Calculated properties

1. Mg2Pd2Au (C2/m): r2SCAN volume 16 Å³/atom
2. RbNaInI6 (P1): r2SCAN+rVV10 volume 40 Å³/atom